First-principles data

Compound	Symmetry	Functional	Formation energy [eV/atom]
Zr$_4$C$_3$P	Pm-3m, #221	MS0	-0.82
Ca4BiTe2Br	I4/mmm	r²SCAN+D3(BJ)	-1.78